Simulation summary

crystal	symmetry	system	functional	remark	result	experimental value
trigonal O8 W2 Zr1	P-3m1	ultrathin sheet, N = 2 layers	HSE12s+SOC	-	calculated electronic band gap 5.05 eV	bulk O8 W2 Zr1 (P213): band gap 4.0 eV (powder)
tetragonal Cu2 Ti3 W1	P4/mmm	-	EAM (force field)	doubtful: it relaxed to a cell whose proportions differ from the given one's by over 8%	elastic stiffness constant C44 88.91 GPa; Hill-averaged Poisson ratio 0.322	-